Computed values

Formula	System	Functional	Mean Bader net atomic charge on magnesium [e]	Mean Bader net atomic charge on hafnium [e]	Mean Bader net atomic charge on zirconium [e]	Mean Bader net atomic charge on oxygen [e]
polar orthorhombic (Pca21) Hf0.5Zr0.5O2 with Mg on 3.12% of the cation sites and compensating vacancies on 1.56% of the O sites	clamped to the polar phase's (001) plane at +1% biaxial strain, in its own lowest orientation, one quasi-random Zr16Hf15MgO63 cell	r²SCAN+rVV10	1.77	2.73	2.69	-1.36
Mg-doped antipolar orthorhombic Pbca Hf₀.₇₅Zr₀.₂₅O₂ with 3.12% Mg on the cation sites and 1.56% charge-compensating O vacancies on the O sites	fully relaxed, single Hf₂₃Zr₈MgO₆₃ SQS	r²SCAN+rVV10	1.77	2.73	2.69	-1.36